Computed values

With PBEsol, we obtain for C4H7BrINTe2 (space group Cc) an electron band mass of 1.92 m₀.
Calculations on Ni2Au (space group P-3m1) with PBEsol yield a bulk elastic modulus of 196 GPa.
Calculations on hexagonal CdMoN2 (space group P6_3mc) with vdW-DF-cx yield a DOS within ~0.2 eV of EF of 0.153 states/eV per atom.
With PBEsol, we obtain for rhombohedral Cd2Pb2S3Te (space group R3m) an enthalpy of formation of -0.4 eV atom⁻¹.
With SevenNet-0 (machine-learned potential), we obtain for cubic KO6PbTa2 (space group Fm-3m) (+2% uniaxial strain along [110]) an average volume per atom of 13 Å3/atom.
With SG4, we obtain for orthorhombic N3ScW (space group Pmc2_1) a median optical excitation energy of 4.537 eV.
Calculations on FeAu2In (space group Pmmm) (-1.5% uniaxial strain along [100]) with PBEsol yield a DOS within ~0.4 eV of EF of 0.704 states/eV per atom, a largest atomic spin magnetic moment of 2.662 μ_B, an E_strain of 0.987 meV per atom and a uniaxial stress (tension positive) of -1.179 GPa.
With LDA, we obtain for trigonal NbSTe3Zr (space group P3m1) (on the lattice of NbPtSTe3) a DOS within ~0.2 eV of EF of 0.768 states/eV per atom.